{"formula": "Ru", "sg": "P6₃/mmc, no. 194", "case": "Nb randomly substituted for Ru, mean over directions with stationary atoms, 6.2 defects for every 100 sites of the host lattice", "xc": "LDA + Kubo-Greenwood on PBEsol geometries", "residual electrical resistivity [μΩ cm]": 15.9, "specific residual resistivity of the defects ρ_0/c [μΩ cm per % of sites]": 2.5}
{"formula": "corundum (Al₂O₃)", "case": "complex of gallium replacing aluminum and copper in an interstitial position, charge 0, spin 1/2, about C3 symmetry, nucleus: Al with 6 O at 1.84 to 1.99 Å, 3.35 Å from the atom with the most spin, mean of 3 alike", "xc": "r2SCAN on HSE06 geometries", "remark": "this charge is never the stable one; the isotropic part lacks core polarization", "²⁷Al isotropic hyperfine coupling constant [MHz]": 4.81, "²⁷Al anisotropic hyperfine constant b (A∥ = a + 2b) [MHz]": 0.32}